Within GGA-PBE, ordered Sc0.8In0.2N in R-3m ((0001) biaxial strain, ε = -2%) is found to have an ε_⊥ (normal to the (0001) plane) of 0.936 %.
Within GGA-PBE, hexagonal LaCl3 in P63/m (+1.2% biaxial strain in the (0001) plane) is found to have an ε_⊥ (normal to the (0001) plane) of -1.021 %.